In2N4ScY in #156 was studied in PET-MAD-S 1.6 (machine-learned potential), where its shear modulus (Hill average) equals 38.85 GPa, its Young's modulus (Hill average) equals 104.8 GPa, its elastic constant C11 equals 204.4 GPa, its elastic constant C12 equals 113.4 GPa, its elastic constant C13 equals 102.7 GPa and its elastic constant C33 equals 103.2 GPa.
Within GFN1-xTB (tight binding), Ga3PAs2 in Imm2 (on the lattice of In3PAs2) is found to have a shear modulus (Hill average) of 24.05 GPa, a Young's modulus (Hill average) of 55.54 GPa, a Poisson's ratio (Hill average) of 0.155, a longitudinal speed of sound in a polycrystal of 3.874 km/s, a transverse speed of sound in a polycrystal of 2.476 km/s and an elastic Debye temperature of 268.3 K.
InGa3Al2N6 in Cm was studied in PET-OMat-S (machine-learned potential), where its shear modulus (Hill average) equals 98.99 GPa, its Young's modulus (Hill average) equals 247.3 GPa, its Poisson's ratio (Hill average) equals 0.249, its Vickers hardness (empirical estimate) equals 14.95 GPa, its longitudinal speed of sound in a polycrystal equals 7.460 km/s and its transverse speed of sound in a polycrystal equals 4.311 km/s.
Pb4SSe4Sn in #12 was studied in PET-OMat-S (machine-learned potential), where its shear modulus (Hill average) equals 23.17 GPa and its Young's modulus (Hill average) equals 59.60 GPa.
Within MACE-MPA-0+D3(BJ) (machine-learned potential), aluminum phosphide in #216 (on the lattice of AlAs) is found to have a shear modulus (Hill average) of 44.78 GPa, a Young's modulus (Hill average) of 108.6 GPa, an elastic constant C11 of 106.0 GPa, an elastic constant C12 of 41.66 GPa, an elastic constant C44 of 55.90 GPa and a Poisson's ratio (Hill average) of 0.213.
Co in Fd-3m was studied in PET-OMat-S (machine-learned potential), where its shear modulus (Hill average) equals 77.56 GPa, its Young's modulus (Hill average) equals 202.4 GPa, its elastic constant C11 equals 254.3 GPa, its elastic constant C12 equals 132.2 GPa, its elastic constant C44 equals 91.00 GPa and its Poisson's ratio (Hill average) equals 0.305. Measurements on Co (P63/mmc) find a Young's modulus of 211 GPa (modulus in tension). Measurements on Co (α (hexagonal), P63/mmc) find a Poisson's ratio of 0.32. Measurements on Co (ε, hexagonal, P63/mmc) find a shear modulus of 76 GPa.
Within PET-OMat-S (machine-learned potential), FeCo2Ni in P4mm is found to have a shear modulus (Hill average) of 80.25 GPa, a Young's modulus (Hill average) of 207.2 GPa, an elastic constant C11 of 315.1 GPa, an elastic constant C12 of 41.84 GPa, an elastic constant C13 of 130.7 GPa and an elastic constant C33 of 249.5 GPa.
Cu2GaInO4 in #164 was studied in MACE-MPA-0 (machine-learned potential), where its shear modulus (Hill average) equals 43.81 GPa, its Young's modulus (Hill average) equals 118.1 GPa, its elastic constant C11 equals 176.9 GPa, its elastic constant C12 equals 83.61 GPa, its elastic constant C13 equals 87.24 GPa and its elastic constant C33 equals 336.9 GPa.
Within PBEsol, beta-mercury sulfide in #216 (on the lattice of CdS) (remark: doubtful) is found to have a shear modulus (Hill average) of 13.58 GPa, a Young's modulus (Hill average) of 38.22 GPa, an elastic constant C11 of 77.12 GPa, an elastic constant C12 of 63.72 GPa, an elastic constant C44 of 21.72 GPa and a Poisson's ratio (Hill average) of 0.407. Experiment gives unstrained HgS (cubic, F-43m) a C11 of 81.3 GPa, a C12 of 62.2 GPa and a C44 of 26.4 GPa.
CoPtSi2 in #4 was studied in PET-OMat-S (machine-learned potential), where its shear modulus (Hill average) equals 38.72 GPa and its Young's modulus (Hill average) equals 108.8 GPa.
Within PBE+D4, CdLi2Se4Si in #82 is found to have a shear modulus (Hill average) of 14.82 GPa, a Young's modulus (Hill average) of 39.33 GPa, an elastic constant C11 of 50.83 GPa, an elastic constant C12 of 27.23 GPa and an elastic constant C13 of 33.33 GPa.
Within SevenNet-0 (machine-learned potential), AgF4Lu in #166 is found to have a shear modulus (Hill average) of 20.03 GPa, a Young's modulus (Hill average) of 54.88 GPa, an elastic constant C11 of 124.9 GPa, an elastic constant C12 of 65.76 GPa, an elastic constant C13 of 44.87 GPa and an elastic constant C33 of 90.08 GPa.
La2O5STi2 in #123 was studied in MACE-MPA-0 (machine-learned potential), where its shear modulus (Hill average) equals 37.64 GPa, its Young's modulus (Hill average) equals 103.8 GPa, its elastic constant C11 equals 289.8 GPa, its elastic constant C12 equals 141.2 GPa, its elastic constant C13 equals 79.17 GPa and its elastic constant C33 equals 172.6 GPa.
TaMoN2 in P-3m1 was studied in PET-OMAD-S (machine-learned potential), where its shear modulus (Hill average) equals 208.4 GPa, its Young's modulus (Hill average) equals 518.3 GPa, its elastic constant C11 equals 531.2 GPa, its elastic constant C12 equals 208.6 GPa, its elastic constant C13 equals 213.3 GPa and its elastic constant C33 equals 727.9 GPa.
Within MACE-MPA-0 (machine-learned potential), Ir2TiW in #123 is found to have a shear modulus (Hill average) of 98.71 GPa, a Young's modulus (Hill average) of 262.1 GPa, an elastic constant C11 of 489.0 GPa, an elastic constant C12 of 127.3 GPa, an elastic constant C13 of 171.1 GPa and an elastic constant C33 of 373.0 GPa.
In2BNAs2 in P3m1 was studied in PET-MAD-S 1.6 (machine-learned potential), where its shear modulus (Hill average) equals 31.79 GPa, its Young's modulus (Hill average) equals 84.30 GPa, its elastic constant C11 equals 113.4 GPa, its elastic constant C12 equals 45.72 GPa, its elastic constant C13 equals 60.59 GPa and its elastic constant C33 equals 196.3 GPa.
Within MACE-MPA-0 (machine-learned potential), GeO3Zn2 in #5 is found to have a shear modulus (Hill average) of 33.75 GPa, a Young's modulus (Hill average) of 91.21 GPa, a Poisson's ratio (Hill average) of 0.351, a longitudinal speed of sound in a polycrystal of 5.222 km/s, a transverse speed of sound in a polycrystal of 2.500 km/s and an elastic Debye temperature of 357.0 K.
AsCdIZn in #156 was studied in PET-MAD-S 1.6+D3(BJ) (machine-learned potential), where its shear modulus (Hill average) equals 16.20 GPa, its Young's modulus (Hill average) equals 41.87 GPa, its elastic constant C11 equals 76.97 GPa, its elastic constant C12 equals 30.02 GPa, its elastic constant C13 equals 11.16 GPa and its elastic constant C33 equals 53.85 GPa.
Al3AsPSb in #8 was studied in PET-OMat-S (machine-learned potential), where its shear modulus (Hill average) equals 37.13 GPa, its Young's modulus (Hill average) equals 93.38 GPa, its Poisson's ratio (Hill average) equals 0.258, its Vickers hardness (empirical estimate) equals 5.606 GPa, its longitudinal speed of sound in a polycrystal equals 5.719 km/s and its transverse speed of sound in a polycrystal equals 3.268 km/s.
CMoV in #156 was studied in SevenNet-l3i5 (machine-learned potential), where its shear modulus (Hill average) equals 72.35 GPa, its Young's modulus (Hill average) equals 194.0 GPa, its elastic constant C11 equals 301.2 GPa, its elastic constant C12 equals 122.5 GPa, its elastic constant C13 equals 169.5 GPa and its elastic constant C33 equals 307.1 GPa.
Within MACE-MPA-0 (machine-learned potential), AgCoCu3 in #44 is found to have a shear modulus (Hill average) of 45.10 GPa, a Young's modulus (Hill average) of 121.0 GPa, a Poisson's ratio (Hill average) of 0.341, a longitudinal speed of sound in a polycrystal of 4.541 km/s, a transverse speed of sound in a polycrystal of 2.229 km/s and an elastic Debye temperature of 316.3 K.
TiV in #221 was studied in MEAM (force field), where its shear modulus (Hill average) equals 68.03 GPa, its Young's modulus (Hill average) equals 175.3 GPa, its energy relative to the P-6m2 structure equals -80.29 meV/atom and its Poisson's ratio (Hill average) equals 0.288.
Within PET-MAD-S 1.6 (machine-learned potential), PS3Y4 in #221 is found to have a shear modulus (Hill average) of 45.81 GPa, a Young's modulus (Hill average) of 117.6 GPa, an elastic constant C11 of 221.9 GPa, an elastic constant C12 of 24.84 GPa and an elastic constant C44 of 25.86 GPa.
C2Mg2MnNi4Rh in #139 was studied in PET-OMat-S (machine-learned potential) (remark: not the ground state), where its shear modulus (Hill average) equals 84.02 GPa, its Young's modulus (Hill average) equals 216.3 GPa, its elastic constant C11 equals 255.5 GPa, its elastic constant C12 equals 141.0 GPa, its elastic constant C13 equals 87.29 GPa and its elastic constant C33 equals 387.5 GPa.
AlAsGa2P2 in #119 (on the lattice of In2AlP2As) was studied in MACE-MPA-0 (machine-learned potential), where its shear modulus (Hill average) equals 32.86 GPa, its Young's modulus (Hill average) equals 74.51 GPa, its elastic constant C11 equals 84.60 GPa, its elastic constant C12 equals -0.66 GPa, its elastic constant C13 equals 17.68 GPa and its elastic constant C33 equals 66.36 GPa.
Within rev-vdW-DF2, trigonal selenium in #152 is found to have a shear modulus (Hill average) of 15.80 GPa, a Young's modulus (Hill average) of 38.95 GPa, an energy relative to the P3221 structure of -0.06 meV/atom and a Poisson's ratio (Hill average) of 0.232. Measurements on it find a shear modulus of 9 GPa, a Young's modulus of 23.4 GPa (hexagonal, isotropic average from single-crystal elastic constants, ultrasonics) and a Poisson's ratio of 0.27.
Ba2O6PbSn in #123 was studied in MACE-MPA-0 (machine-learned potential), where its shear modulus (Hill average) equals 65.28 GPa, its Young's modulus (Hill average) equals 164.3 GPa, its elastic constant C11 equals 214.6 GPa, its elastic constant C12 equals 66.41 GPa, its elastic constant C13 equals 61.45 GPa and its elastic constant C33 equals 212.2 GPa.
CdCu2Pb in #225 was studied in PET-OMat-S (machine-learned potential), where its shear modulus (Hill average) equals 5.24 GPa, its Young's modulus (Hill average) equals 15.33 GPa, its elastic constant C11 equals 73.14 GPa, its elastic constant C12 equals 66.06 GPa, its elastic constant C44 equals 6.81 GPa and its Poisson's ratio (Hill average) equals 0.463.
SSe3Te2Zn6 in #156 was studied in PET-OMat-S (machine-learned potential), where its shear modulus (Hill average) equals 24.98 GPa, its Young's modulus (Hill average) equals 64.44 GPa, its elastic constant C11 equals 89.93 GPa, its elastic constant C12 equals 33.43 GPa, its elastic constant C13 equals 28.58 GPa and its elastic constant C33 equals 99.22 GPa.
Within PET-OMat-S (machine-learned potential), ScInN2 in Cm is found to have a shear modulus (Hill average) of 101.1 GPa, a Young's modulus (Hill average) of 254.8 GPa, a Poisson's ratio (Hill average) of 0.260, a longitudinal speed of sound in a polycrystal of 7.010 km/s, a transverse speed of sound in a polycrystal of 3.992 km/s and an elastic Debye temperature of 572.5 K.
Within LDA, AlAs2Ga in #156 is found to have a shear modulus (Hill average) of 43.15 GPa, a Young's modulus (Hill average) of 108.4 GPa, an elastic constant C11 of 137.7 GPa, an elastic constant C12 of 48.78 GPa and an elastic constant C13 of 33.50 GPa.
Within PET-OMat-S+D3(BJ) (machine-learned potential), osmium diselenide in #58 is found to have a shear modulus (Hill average) of 93.89 GPa and a Young's modulus (Hill average) of 235.4 GPa.